Computed values

Task: estimate the r2SCAN result for a (110) slab of As₂BRb₃ in C2/c (19.5 Å film).
Answer: ionization potential 2.79 eV